First-principles data

AgInF4 [P21/c], holes; HSE06+SOC; thermopower at 600 K for a doping level of 1e+18 cm⁻³ 771 uV/K; thermopower at 600 K for a doping level of 1e+19 cm⁻³ 572 uV/K; thermopower at 600 K for a doping level of 1e+20 cm⁻³ 374 uV/K; thermopower at 600 K for a doping level of 1e+21 cm⁻³ 178 uV/K
V₅S₈ (pentavanadium octasulfide) [C2/m]; r²SCAN+U and PBEsol+U; frequency ω of the strongest infrared-active mode 292 cm^-1; infrared intensity I_IR of the strongest IR-active phonon 900 km/mol; sum of IR intensities 3786 km/mol; highest polar LO phonon frequency 420 cm^-1